DFT results

Q: What does a mean-field microkinetic model on rev-vdW-DF2 (worse than guessing on published processes) give for thermally activated atomic layer deposition of Ir on iridium (111) from (η⁵-C5H5)Ir(1,5-COD), HI and H2 dosed in that order (doses: 10 Pa for 2 s then 100 Pa for 10 s then 100 Pa for 10 s, with 5 s purges, cod: 1,5-cyclooctadiene) (remark: this model missed its lab check; the model has no sink for the precursor's carbon, so any that stays limits growth; no growth of Ir, with solid C favoured; that may be false, as this functional puts deposition too far uphill)?
A: The net areal density of Ir atoms added per cycle at 300 °C is 0.079 atoms/nm².